compound & space group & method & lowest optical phonon at the zone centre (negative if imaginary) [cm⁻¹] \\
\hline
Pt6GeSi2 & No. 189 & PET-OMat-S (machine-learned potential) & -72.27 \\